First-principles data

Formula; Symmetry; Case; Method; Remark; Result; experiment
Ge₃C; R3m; neutral V_Ge center (next to 1 C), supercell size: 28 atoms; PBEsol; -; D(E) averaged from about 0.4 eV below to about 0.4 eV above E_F 0.187 states/eV per atom; -
W₂Mo; Cmmm; (100) slab, slab thickness = 9.0 Å; PBEsol; doubtful; D(E) averaged from about 0.2 eV below to about 0.2 eV above E_F 0.877 states/eV per atom; -
HfZrSe₄; I4̄m2; neutral V_Hf center, 30-atom cell, μ_i = μ_i(pure element); PBE; -; energy of formation 5.55 eV; -
Ba₂CaF₆; P3̄m1; (112̄0) slab, slab thickness = 8.5 Å; PET-MAD-S 1.6 (machine-learned potential); -; surface energy γ 0.44 J/m^2; -
Al2SbP; R3m; (11-20) surface, 8.2 Å film; PBEsol; -; surface energy γ 0.63 J/m^2; -
perovskite YTiO3; Pnma; (100) surface, 8.6 Å film; PBE; -; workfunction 3.20 eV; -
SnGe₇Si₂; Cm; neutral Ge_Sn center, 40-atom cell, μ_i = μ_i(pure element); PBE; doubtful: it includes the strain energy of another functional's geometry; energy of formation -0.55 eV; -
rock-salt PbS; Fm-3m; (001) surface, 8.8 Å film; LDA; -; surface energy γ 0.38 J/m^2; -
Hf2ZrTiS8; P2/m; sheet, 1 layer; r2SCAN+D3(BJ); -; "mean distance to the closest neighbouring atom 2.498 Å; thickness between the outermost atoms 2.944 Å; unit-cell parameter a 3.600 Å; cell parameter along the b axis 12.44 Å"; -
WMo₂Si₆; C222; (001) slab, slab thickness = 13.2 Å; RPBE; -; workfunction 4.22 eV; -
NbWS₄; Cm; -; PBE+D3(BJ); -; avg. interlayer spacing 5.879 Å; -
InAl5As6; P-3m1; neutral As vacancy (site 3 of 3), 36-atom cell; PBE; -; "mean outward relaxation of the nearest neighbours around the defect 0.202 Å; maximum atomic displacement in the host lattice 0.207 Å"; -
MgMnZn₂Cl₈; -; freestanding sheet; r2SCAN+rVV10; -; max. atomic spin moment m_s 4.451 Bohr magnetons; -
Sn2GeSeTe2; P3m1; neutral Sn-on-Te antisite (next to 6 Sn), 24-atom cell; PBE; -; calculated HOMO-LUMO energy gap ΔE_HL 0.000 eV; -
PtCoOSe; R3m; -; PBEsol; -; "unit-cell parameter a 3.075 Å; lattice constant c 19.85 Å; D_calc 10.70 g/cc; mean distance to the closest neighbouring atom 2.050 Å; shortest nearest-neighbor distance 1.980 Å"; -
millerite (NiS); R3m; (11-20) surface, 4.7 Å film; LDA; -; workfunction 5.12 eV; -
HfTiTe4; -; sheet; rev-vdW-DF2; -; workfunction 4.89 eV; -
Ag; -; (111) slab, slab thickness = 9.6 Å; r²SCAN; doubtful: it includes the strain energy of another functional's geometry; surface energy γ 0.88 J/m^2; Ag (Fm-3m): mean surface energy 1.14 J/m²
CaMg₂S₃O₁₂; P6₃/m; Li_Mg center, substitution level 1/4; PBE; -; "unit-cell parameter a 8.553 Å; lattice constant c 7.407 Å; average bond length at the dopant site (6 nearest neighbors) 2.175 Å; ΔV/V (per-atom volumes) 0.219 %"; -
PtNiGeSi; Pmc2₁; (010) slab, slab thickness = 11.9 Å; PBE; -; surface energy γ 1.71 J/m^2; -
Li₃Cd; Fm3̄m; neutral Li_Cd center, Li-rich environment, 32 atoms per supercell; PBEsol; -; energy of formation 0.02 eV; -
CaSb2; P21/m; (010) surface, 4.3 Å film; PBE; -; "mean distance to the closest neighbouring atom 2.964 Å; distance between the top and bottom atomic planes of the slab 2.605 Å; shortest nearest-neighbor distance 2.803 Å"; -
BeCdZnSe₃; P3m1; (112̄0) slab, slab thickness = 5.9 Å; HSE06@PBE; -; calculated E_gap 2.91 eV; -
Hg4ZnSeTe4; R3m; (11-20) surface, 6.7 Å film; PBEsol; -; conduction band minimum below the vacuum level 4.19 eV; -
sudburyite (PdSb); P6₃/mmc; (101̄0) slab, slab thickness = 14.1 Å; LDA; -; calculated E_gap 0.00 eV; bulk PdSb (B8_1, P63/mmc): band gap 0 eV (a metal, no gap)
LaB₅C; P4mm; neutral V_La center, supercell size: 56 atoms; PBE; -; D(E) averaged from about 0.4 eV below to about 0.4 eV above E_F 0.197 states/eV per atom; -
VReSeS₃; -; freestanding sheet; PET-OMat-S (machine-learned potential); -; ΔH_f -0.72 eV atom⁻¹; -
PdNb₂SeS₅; -; freestanding sheet; PET-OMat-S (machine-learned potential); -; mixing enthalpy ΔH_mix with respect to PdNb₂S₆ and PdNb₂Se₆ in the same 2D structure 0.983 meV atom⁻¹; -
Hf₂Ti₄C₃N₃; P1; F_C center (site 3 of 3), substitution level 1/6; r²SCAN; -; substitutional energy -2.23 eV; -
Ga₃Al₃N₅P; P3m1; neutral Nᵢ center, 36-atom cell, μ_i = μ_i(pure element); PET-OMAD-S (machine-learned potential); -; energy of formation -0.57 eV; -
LuGaAl2O6; R3; -; PBEsol; -; average electron effective mass 0.37 m_e; -
Hf₂Ge₃SiN₈; R3̄m; -; HSE06@PBE; -; calculated E_gap 3.16 eV; -